r²SCAN on HSE06 geometries predicts that a substitutional Ru impurity at the Hf site (Ru_Hf) in baddeleyite-type HfO2 (charge -3, spin 1/2, about C1 symmetry, nucleus: O with 2 Hf at 1.93 to 1.94 Å, 3.13 Å from the atom with the most spin) (remark: this charge is never the stable one; in a test radical the isotropic part was over 25% off the all-electron value) has a ¹⁷O isotropic hyperfine coupling constant of -2.90 MHz and an anisotropic part b of the ¹⁷O hyperfine interaction (A∥ = a_iso + 2b) of -0.99 MHz. DD-PBE0 on HSE06 geometries predicts that the Zr-vacancy pair (Zr_Si–v_O) in α-quartz O2Si (P3221) (charge +1, spin 1/2, about C1 symmetry, nucleus: O with 2 Si at 1.60 to 1.61 Å, 3.83 Å from the atom with the most spin) (remark: this charge is never the stable one) has a ¹⁷O isotropic hyperfine coupling constant of -2.75 MHz, an anisotropic part b of the ¹⁷O hyperfine interaction (A∥ = a_iso + 2b) of -0.61 MHz, a ¹⁷O CQ of -5.43 MHz and a ∫(ρ↑ − ρ↓) dV over the atom's Voronoi cell of 0.003 electrons. r²SCAN on HSE06 geometries predicts that the Ge-vacancy pair (Ge_Al–v_O) in α-Al2O3 (charge 0, spin 1/2, about C1 symmetry, nucleus: O with 4 Al at 1.85 to 1.97 Å, 3.91 Å from the atom with the most spin) (remark: in a test radical the isotropic part was over 25% off the all-electron value) has a ¹⁷O isotropic hyperfine coupling constant of -56.1 MHz and an anisotropic part b of the ¹⁷O hyperfine interaction (A∥ = a_iso + 2b) of -5.60 MHz.